First-principles data

* As2BaGe (110) (space group I-42d), 7.9 Å thick film: DFT-HSE06 surface formation energy 0.4 J m⁻²
* MoPt5V4 (110) (space group P4/mmm), 5.7 Å thick film: DFT-HSE06 vacuum work function 4.7 eV
* AlHf6In (space group P4/mmm): DFT-PBEsol density of electronic states g(E) within roughly 0.4 eV on either side of the Fermi level 0.795 states/eV per atom
* Pd3RhTe6 (space group R3), In_Pd defect (site 2 of 3), substitution level 1/12: MACE-MPA-0 (machine-learned potential) substitution energy 0.7 eV
* SeTeTlY (space group R3m), V_Tl^0 defect, 28 atoms per supercell, pure elements as reference: PET-OMat-S (machine-learned potential) defect formation energy 0.8 eV
* Ir2Pt (0001) (space group P-3m1), 20.0 Å thick film: DFT-r2SCAN avg. NN distance rNN 2.702 Å, distance between the top and bottom atomic planes of the slab 17.80 Å, min. internuclear distance 2.671 Å
* CuAu-I-type MnPt, Nb_Mn defect, substitution level 1/16: DFT-HSE06 spin polarisation of the electronic states near the Fermi level -12.66 %, total spin magnetic moment of the cell 3.804 μ_B, maximum site-projected spin moment 4.298 μ_B
* IrB (iridium monoboride) (space group P4/nmm), (100) facet, 8.5 Å thick film: DFT-r2SCAN avg. NN distance rNN 2.021 Å, distance between the top and bottom atomic planes of the slab 7.102 Å, min. internuclear distance 1.942 Å